First-principles data

Within DFT-HSE06, neutral V(Sn) in ordered Mg1.5Cd0.5SnO4 in C2/m (28-atom cell, from the pure elements) (remark: doubtful: it includes the strain energy of another functional's geometry) is found to have an E_form of 11.0 eV.